Compound & Space group & Method & Theoretical minimum direct band gap [eV] & measured \\
\hline
Kr & No. 194 & RS-DDH & 11.95 & Kr (solid, Fm-3m): band gap 11.7 eV \\